DFT results

Within HSE06, CaSnO3 (space group R-3) is found to have an n-type Fermi surface complexity factor Nv*K* from HSE06 of 1, a HSE06 electron effective mass along the lightest direction of 0.36 m_e, a me* (HSE06, heaviest direction) of 0.45 m_e, an assured n-type complexity factor calculated with the HSE06 hybrid functional of 1, an assured HSE06 electron DOS effective mass of 0.38 m_e and a smallest HSE06 direct gap between the first and second conduction bands near the band edge (up to 5 eV) of 3.45 eV.

Within HSE06, HgGa4As4S (space group R3m) is found to have an n-type Fermi surface complexity factor Nv*K* from HSE06 of 0.9, a HSE06 electron effective mass along the lightest direction of 0.07 m_e, a me* (HSE06, heaviest direction) of 0.07 m_e, a minimum same-k energy spacing from the lowest conduction band to the next near the conduction band minimum in HSE06 of 0.59 eV, an assured n-type complexity factor calculated with the HSE06 hybrid functional of 0.9 and an assured HSE06 electron DOS effective mass of 0.07 m_e.

Si2BP (space group R3m) was studied in HSE06, where its n-type Fermi surface complexity factor Nv*K* from HSE06 equals 7.1, its HSE06 electron effective mass along the lightest direction equals 0.26 m_e, its me* (HSE06, heaviest direction) equals 0.31 m_e, its minimum same-k energy spacing from the lowest conduction band to the next near the conduction band minimum in HSE06 equals 0.35 eV, its assured n-type complexity factor calculated with the HSE06 hybrid functional equals 7.1 and its assured HSE06 electron DOS effective mass equals 1.09 m_e.

orthorhombic In2Ba2O5 was studied in HSE06, where its n-type Fermi surface complexity factor Nv*K* from HSE06 equals 1, its HSE06 electron effective mass along the lightest direction equals 0.27 m_e, its me* (HSE06, heaviest direction) equals 0.31 m_e, its minimum same-k energy spacing from the lowest conduction band to the next near the conduction band minimum in HSE06 equals 2.51 eV, its assured n-type complexity factor calculated with the HSE06 hybrid functional equals 1 and its assured HSE06 electron DOS effective mass equals 0.29 m_e.

rhombohedral Zn4KP3 (space group #166) was studied in HSE06, where its n-type Fermi surface complexity factor Nv*K* from HSE06 equals 15.9, its HSE06 electron effective mass along the lightest direction equals 0.23 m_e, its me* (HSE06, heaviest direction) equals 2.20 m_e, its minimum same-k energy spacing from the lowest conduction band to the next near the conduction band minimum in HSE06 equals 0.73 eV, its assured n-type complexity factor calculated with the HSE06 hybrid functional equals 15.88 and its assured HSE06 electron DOS effective mass equals 2.08 m_e.

Within HSE06, Ga2GeSe (space group I-42d) is found to have an n-type Fermi surface complexity factor Nv*K* from HSE06 of 0.9, a HSE06 electron effective mass along the lightest direction of 0.07 m_e, a me* (HSE06, heaviest direction) of 0.07 m_e, a minimum same-k energy spacing from the lowest conduction band to the next near the conduction band minimum in HSE06 of 0.72 eV, an assured n-type complexity factor calculated with the HSE06 hybrid functional of 0.9 and an assured HSE06 electron DOS effective mass of 0.07 m_e.

CdAlSbS (space group R3m) was studied in HSE06, where its n-type Fermi surface complexity factor Nv*K* from HSE06 equals 1, its HSE06 electron effective mass along the lightest direction equals 0.14 m_e, its me* (HSE06, heaviest direction) equals 0.21 m_e, its minimum same-k energy spacing from the lowest conduction band to the next near the conduction band minimum in HSE06 equals 1.77 eV, its assured n-type complexity factor calculated with the HSE06 hybrid functional equals 1 and its assured HSE06 electron DOS effective mass equals 0.18 m_e.

Within HSE06, cubic Mg2Ge is found to have an n-type Fermi surface complexity factor Nv*K* from HSE06 of 3.2, a HSE06 electron effective mass along the lightest direction of 0.26 m_e, a me* (HSE06, heaviest direction) of 0.26 m_e, a minimum same-k energy spacing from the lowest conduction band to the next near the conduction band minimum in HSE06 of 0.51 eV, an assured n-type complexity factor calculated with the HSE06 hybrid functional of 3.2 and an assured HSE06 electron DOS effective mass of 0.56 m_e.

tetragonal In2CdGeAs4 (space group #121) was studied in HSE06, where its n-type Fermi surface complexity factor Nv*K* from HSE06 equals 0.8, its HSE06 electron effective mass along the lightest direction equals 0.03 m_e, its me* (HSE06, heaviest direction) equals 0.04 m_e, its minimum same-k energy spacing from the lowest conduction band to the next near the conduction band minimum in HSE06 equals 1.39 eV, its assured n-type complexity factor calculated with the HSE06 hybrid functional equals 0.8 and its assured HSE06 electron DOS effective mass equals 0.03 m_e.

CuIn2AsTe2 (space group I-4m2) was studied in HSE06, where its n-type Fermi surface complexity factor Nv*K* from HSE06 equals 0.8, its HSE06 electron effective mass along the lightest direction equals 0.06 m_e, its me* (HSE06, heaviest direction) equals 0.06 m_e, its minimum same-k energy spacing from the lowest conduction band to the next near the conduction band minimum in HSE06 equals 1.36 eV, its assured n-type complexity factor calculated with the HSE06 hybrid functional equals 0.8 and its assured HSE06 electron DOS effective mass equals 0.05 m_e.

rock-salt InN (space group Fm-3m) was studied in HSE06, where its n-type Fermi surface complexity factor Nv*K* from HSE06 equals 0.9, its HSE06 electron effective mass along the lightest direction equals 0.11 m_e, its me* (HSE06, heaviest direction) equals 0.11 m_e, its assured n-type complexity factor calculated with the HSE06 hybrid functional equals 0.9 and its assured HSE06 electron DOS effective mass equals 0.10 m_e.

beta′-MoO3 was studied in HSE06, where its n-type Fermi surface complexity factor Nv*K* from HSE06 equals 2.3, its HSE06 electron effective mass along the lightest direction equals 0.40 m_e, its me* (HSE06, heaviest direction) equals 9.17 m_e, its minimum same-k energy spacing from the lowest conduction band to the next near the conduction band minimum in HSE06 equals 0.00 eV, its assured n-type complexity factor calculated with the HSE06 hybrid functional equals 2.3 and its assured HSE06 electron DOS effective mass equals 1.21 m_e.